Calculated properties

MACE-MPA-0 (machine-learned potential) gives SiO2 (space group C2221) ([100]–[010] shear strain: +3.6%) an E(ε) − E(0) of 1.379 meV atom⁻¹ and a shear stress τ of 0.783 GPa.
GGA-PBEsol predicts that magnesium mercury telluride (MgHgTe2) (space group P-4m2) (+0.5% (001) biaxial strain) has an E(ε) − E(0) of 0.194 meV atom⁻¹ and an average in-plane stress (σxx + σyy)/2 (tensile > 0) of 0.183 GPa.
SevenNet-0 (machine-learned potential) predicts that lithium strontium copper fluoride (LiSrCuF6) (space group P312) (+2.25% axial strain in the [1-100] direction) has an E(ε) − E(0) of 0.720 meV atom⁻¹ and an axial stress under uniaxial loading (tensile positive) of 0.718 GPa.
BEEF-vdW gives Ga3AlP4 (space group P-4m2) (-0.75% biaxial strain in the (001) plane) an E(ε) − E(0) of 1.057 meV atom⁻¹ and an average in-plane stress (σxx + σyy)/2 (tensile > 0) of -1.011 GPa.